DFT results

r²SCAN predicts that Ga2Sn (P63/mmc) has a N(E_F) including spin-orbit coupling of 0.41 per eV per atom.
r²SCAN gives Nb3O5 (Cc) a magnetic moment per atom of 0.0 μB/atom.
r²SCAN predicts that ferroelectric caesium dihydrogen phosphate has a slope of E_g versus pressure of 206 meV/GPa, a computed band gap volume deformation potential of -4.32 eV, a computed slope of the minimum direct gap vs. ln(V/V_0) of -4.55 eV and a bulk modulus −V(∂P/∂V) of 20.9 GPa.
r²SCAN gives AlPtLaGe2 (I4mm, tetragonal) a reflectance at 450 nm of 50 %, a reflectance at 550 nm of 56 %, a reflectance at 633 nm of 59 % and a reflectance at 650 nm of 60 %.
r²SCAN predicts that RhNb2Ta (Ama2, orthorhombic) has a reflectance at 450 nm of 66 %, a reflectance at 550 nm of 66 %, a reflectance at 633 nm of 66 % and a reflectance at 650 nm of 66 %.
r²SCAN predicts that IrZr2 (I4/mcm, tetragonal) has a (ρλ)_max (worst transport axis) of 15.8 ×10⁻¹⁶ Ω m².
r²SCAN gives MgSeO3 (magnesium selenite) (Pnma, orthorhombic) a mean Bader charge on magnesium atoms of 1.77 e, a mean Bader charge on selenium atoms of 2.07 e and a mean Bader charge on oxygen atoms of -1.28 e.
r²SCAN gives MgMnO2 (R-3m) an average on-site plus induced spin moment μ_s per Mn of 4.95 Bohr magnetons.
r²SCAN gives GaAuLa (P-6m2, hexagonal) a (ρλ)_max (worst transport axis) of 29.7 ×10⁻¹⁶ Ω m².
r²SCAN predicts that Pd2RhYB (P4/mmm, tetragonal) has a bulk modulus K of 167 GPa.
r2SCAN+rVV10 gives C18H16N2O2 (Pnc2, orthorhombic) a distance to the convex hull of 192 meV atom⁻¹, an atomization energy per atom of 5.15 eV atom⁻¹ and a density ρ of 1.46 g/cc.
r2SCAN+rVV10 shifted to the HSE06 gap gives RbAu2PS4 (I222) a refractive index at 589 nm for light polarized along a of 2.60, a real part of the refractive index for E ∥ b at 589 nm of 2.47 and a n_c(589 nm) of 2.41.
r2SCAN+rVV10 predicts that NbMo2Te4Se2 (R3m) (remark: metallic, and in good metals electrons carry most of the heat) has a ratio of bulk modulus to shear modulus of 1.49, a longitudinal sound velocity of 3.26 km s⁻¹, a transverse elastic wave velocity v_t of 1.94 km s⁻¹, a mean acoustic wave velocity of 2.15 km s⁻¹, a Θ_D of 220 K and a minimum lattice thermal conductivity κ_min of 0.47 W m⁻¹ K⁻¹.
r2SCAN+rVV10 predicts that C6H8ClNO3 (P21/c, monoclinic) has an effective mass of electrons of 11.00 m_e.
r²SCAN predicts that AlMoZr (Imma, orthorhombic) has a Zr 4d PDOS per atom integrated over occupied states of 2.9, an occupied Zr 4d band centre relative to E_F of -1.68 eV, a Mo 4d PDOS per atom integrated over occupied states of 5.4, an occupied Mo 4d band centre relative to E_F of -2.10 eV, an Al 3p PDOS per atom integrated over occupied states of 2.3 and an occupied Al 3p band centre relative to E_F of -2.82 eV.
r2SCAN+rVV10 gives C26H36Br2N4O6 (P-1, triclinic) an enthalpy of formation of -0.3 eV atom⁻¹.
r²SCAN gives ZrScCSe (P-3m1, trigonal) a V_zz(Sc) of 0.84 ×10²¹ V/m², a Sc quadrupolar asymmetry parameter η_Q of 0.00, a Sc NQCC (absolute value) of 4.46 MHz, a Sc NQR frequency ν_NQR (highest line) of 0.955 MHz, a V_zz(Zr) of 0.80 ×10²¹ V/m² and a Zr quadrupolar asymmetry parameter η_Q of 0.00.
r²SCAN gives Ta5P4 (I4/m, tetragonal) a ħω_p of 2.43 eV, a √⟨v_F²⟩ of 3.60 ×10⁵ m/s, a ρλ of 32.2 ×10⁻¹⁶ Ω m², a plasma frequency along the direction where it is lowest of 2.00 eV, a maximum plasma energy ħω_p of 3.12 eV and a product of bulk resistivity and mean free path (ρ_0λ) along the optimal axis of 20.7 ×10⁻¹⁶ Ω m².
r²SCAN predicts that TlRb4Br5 (I4/m, tetragonal) has a r2SCAN E_g w/o SOC of 4.21 eV.
r²SCAN gives Ag15Mg2Sr2 (R-3m, rhombohedral) an absorption cross section per particle volume (C_abs/V) for a small sphere immersed in water, 400 to 700 nm of 44 μm²/μm³ and an absorption cross section per particle volume (C_abs/V) for a small sphere immersed in water, 700 to 1350 nm of 1.5 μm²/μm³.
r²SCAN gives Fe6YbGe6 (P6/mmm, hexagonal) a mean Yb Bader volume of 14.0 Å3, a mean Fe Bader volume of 11.7 Å3 and a mean Ge Bader volume of 16.6 Å3.
r²SCAN predicts that ZnPt2Pa (R-3m, rhombohedral) has a cell volume per atom of 19 Å³ per atom.
r²SCAN predicts that Ir2FeTi (P4/mmm, tetragonal) has a CIELAB lightness L* of 81, an a* value of -1, a CIELAB b* of -1 and a CIELAB chroma of 2.
r²SCAN predicts that SnGa12In3 (P4/mmm, tetragonal) has a N(E_F) including spin-orbit coupling of 0.40 per eV per atom.